Calculated properties

Compound, Symmetry, Functional, Shear modulus of elasticity [GPa], Elastic modulus [GPa]
As1 Ca2 O12 W2 Y1, "I4_1/a, No. 88", r2SCAN+rVV10, 46, 122
Hf5 Sn2, "R-3m, No. 166", r2SCAN, 37, 100
Li1 Pd1 Sb1, "P6_3/mmc, No. 194", r2SCAN, 19, 53
Co5 O8, "C2/m, No. 12", r2SCAN, 79, 209
C1 N1 Ta4, "P-3m1, No. 164", r2SCAN, 136, 351
ordered MgSn0.5Si0.5P2, "I-4, No. 82", r2SCAN, 33, 87
Al1 Ir3 Y3, "Cmcm, No. 63", r2SCAN, 36, 100
Ba1 Mn2 O11 Ru4, "C2/c, No. 15", r2SCAN, 77, 202